Calculated properties

According to PW6B95-D3(BJ)//ωB97X-D3(BJ), the gas-phase proton-transfer reaction Mo(CH2CHCH2)4 + HI → Mo(CH2CHCH2)3I + CH3CHCH2 (remark: the same calculation in ωB97M-V missed its lab check on activation energies) has a transition-state enthalpy at 298 K (relative to the separated reactants, singlet path, step 2 of 2) of 32.9 kJ/mol.
According to CCSD(T)//ωB97X-D3(BJ), the gas-phase ligand-exchange reaction WOF4 + BCl3 → WOClF3 + BCl2F (remark: not checked against measurements; its basis overbinds saddles with such heavy atoms, so the barrier is probably too low) has a transition-state enthalpy at 298 K (relative to the separated reactants, singlet path, step 2 of 2) of 14.6 kJ/mol.